According to MACE-MPA-0 (machine-learned potential), Fe2Co (I4/mmm, No. 139) (at 12 GPa) has a frequency of the lowest Γ-point optical mode (negative values denote imaginary frequencies) of 215.9 cm⁻¹.

According to PBEsol, BeAg2SnTe4 (I-42m, No. 121) (+1.5% shear strain between [100] and [001]) has a frequency of the lowest Γ-point optical mode (negative values denote imaginary frequencies) of 37.18 cm⁻¹.

At the PBEsol level, GaIn3N3As (P3m1, No. 156) shows a frequency of the lowest Γ-point optical mode (negative values denote imaginary frequencies) of 29.05 cm⁻¹.

At the PET-MAD-S 1.6 (machine-learned potential) level, GaAl4AsSb4 (R3m, No. 160) (+1.5% biaxial strain in the (0001) plane) shows a frequency of the lowest Γ-point optical mode (negative values denote imaginary frequencies) of 36.26 cm⁻¹.

At the HSE06+D3 level, Bi2STeCl2 (P3m1) (+1% uniaxial strain along [0001]) shows a frequency of the lowest Γ-point optical mode (negative values denote imaginary frequencies) of 13.93 cm⁻¹.

At the PET-OMAD-S (machine-learned potential) level, Ni2PtAg3Bi6 (R-3, No. 148) (-1% biaxial strain in the (0001) plane) shows a frequency of the lowest Γ-point optical mode (negative values denote imaginary frequencies) of 46.00 cm⁻¹.

According to BEEF-vdW, boron nitride (Fmm2, No. 42) (+5.4% shear strain between [001] and [010]) (remark: doubtful: it relaxed to a cell whose proportions differ from the given one's by over 8%) has a frequency of the lowest Γ-point optical mode (negative values denote imaginary frequencies) of 764.7 cm⁻¹.

At the r²SCAN level, LaCoZn (P-6m2, No. 187) (remark: doubtful: a missing or small moment may come from starting with too little spin, or none) shows a frequency of the lowest Γ-point optical mode (negative values denote imaginary frequencies) of 73.86 cm⁻¹.

At the MACE-MPA-0 (machine-learned potential) level, BiGeTe2 (R-3m, No. 166) shows a frequency of the lowest Γ-point optical mode (negative values denote imaginary frequencies) of 21.30 cm⁻¹.

At the PBEsol level, NbRhCu (I4mm, No. 107) shows a frequency of the lowest Γ-point optical mode (negative values denote imaginary frequencies) of 132.8 cm⁻¹.

At the r²SCAN+D3(BJ) level, SiSSe (C2/m, No. 12) shows a frequency of the lowest Γ-point optical mode (negative values denote imaginary frequencies) of 61.17 cm⁻¹.

At the PET-MAD-S 1.6 (machine-learned potential) level, Al4BNPAs3 (Cm, No. 8) shows a frequency of the lowest Γ-point optical mode (negative values denote imaginary frequencies) of -558.5 cm⁻¹.

At the PBEsol level, PbSnSeS (Pmm2, No. 25) (+2% biaxial strain in the (100) plane) shows a frequency of the lowest Γ-point optical mode (negative values denote imaginary frequencies) of -103.4 cm⁻¹.

At the PBEsol level, ZnS (R3m) (+3% biaxial strain in the (0001) plane) shows a frequency of the lowest Γ-point optical mode (negative values denote imaginary frequencies) of 56.76 cm⁻¹.

At the MACE-MPA-0 (machine-learned potential) level, WMoNiAl (F-43m, No. 216) shows a frequency of the lowest Γ-point optical mode (negative values denote imaginary frequencies) of 57.36 cm⁻¹.

According to r²SCAN, Y3RhZn2 (P4/mmm) has a frequency of the lowest Γ-point optical mode (negative values denote imaginary frequencies) of 66.71 cm⁻¹.

At the HSE06 level, K2PbCl6 (P-3m1) shows a frequency of the lowest Γ-point optical mode (negative values denote imaginary frequencies) of -48.89 cm⁻¹.

At the PBEsol level, MgCd3STe3 (Amm2) shows a frequency of the lowest Γ-point optical mode (negative values denote imaginary frequencies) of 28.83 cm⁻¹.

According to optPBE-vdW, TaZnAl2 (I-4m2, No. 119) has a frequency of the lowest Γ-point optical mode (negative values denote imaginary frequencies) of 124.2 cm⁻¹.

At the r²SCAN level, Mg2ZnCdPt2O8 (Imm2) (+1% uniaxial strain along [010]) shows a frequency of the lowest Γ-point optical mode (negative values denote imaginary frequencies) of 113.9 cm⁻¹, a one-third of the trace of the high-frequency dielectric tensor of 4.966 and a directionally averaged long-wavelength refractive index of 2.228.

According to MACE-MPA-0 (machine-learned potential), Ba2TiCuN (P4/mmm, No. 123) has a frequency of the lowest Γ-point optical mode (negative values denote imaginary frequencies) of -35.77 cm⁻¹.

According to PET-MAD-S 1.6 (machine-learned potential), RbKSeS (P3m1, No. 156) has a frequency of the lowest Γ-point optical mode (negative values denote imaginary frequencies) of 83.60 cm⁻¹, a lattice thermal conductivity at 300 K, averaged over x, y and z of 1.101 W/(m K), a lattice thermal conductivity κ⊥ (normal to c) at 300 K of 1.200 W/(m K), a lattice thermal conductivity κL along c at 300 K of 0.902 W/(m K) and a direction-averaged lattice contribution to the thermal conductivity at 300 K with every element isotopically pure of 1.110 W/(m K).

According to optB88-vdW, Ge2S2SeTe (P3m1, No. 156) has a frequency of the lowest Γ-point optical mode (negative values denote imaginary frequencies) of 26.24 cm⁻¹.

At the r²SCAN level, Zr2ZnN (R-3m, No. 166) shows a frequency of the lowest Γ-point optical mode (negative values denote imaginary frequencies) of 124.2 cm⁻¹.